DFT results

formula & space group & system & method & result \\
\hline
LiNbO$_6$Sc$_2$ & R3 & (0001) plane strained biaxially by +4.5%, remaining dimensions unchanged & r²SCAN & minimum optical phonon frequency ω$_{min}$ at the Γ point (imaginary modes negative) 135.9 cm⁻¹ \\
Zn2Al & I4/mmm & - & HSE & minimum optical phonon frequency ω$_{min}$ at the Γ point (imaginary modes negative) 109.0 cm⁻¹ \\
AlZn$_3$ & I4/mmm & - & PET-OMAD-S (machine-learned potential) & minimum optical phonon frequency ω$_{min}$ at the Γ point (imaginary modes negative) 107.7 cm⁻¹ \\
AlCuMo$_2$ & P4/mmm & using the Ti$_2$CuAl cell parameters & HSE & minimum optical phonon frequency ω$_{min}$ at the Γ point (imaginary modes negative) 121.1 cm⁻¹ \\
K2Na2SSe & P4mm & - & GGA-PBEsol & minimum optical phonon frequency ω$_{min}$ at the Γ point (imaginary modes negative) 79.20 cm⁻¹; average ε$_∞$ 3.790; threshold energy for strong absorption (10 per micrometer) 3.375 eV; reflectance R at λ = 589 nm 15.14 %; index of refraction at 589 nm 2.274; extinction coefficient at 589 nm 0.005 \\
AuCa$_4$Cu$_3$Ga$_2$ & Cm & (001) biaxial strain, ε = +2% & r²SCAN & minimum optical phonon frequency ω$_{min}$ at the Γ point (imaginary modes negative) 57.97 cm⁻¹ \\
Ni2In-type CoGeMn & - & uniaxially strained by +3% along [11$\bar{2}$0] & r²SCAN & minimum optical phonon frequency ω$_{min}$ at the Γ point (imaginary modes negative) -73.98 cm⁻¹ \\
Hg$_4$Mg$_2$SSe$_5$ & Cm & (100) biaxial strain, ε = +0.75% & GGA-PBEsol & minimum optical phonon frequency ω$_{min}$ at the Γ point (imaginary modes negative) 23.53 cm⁻¹ \\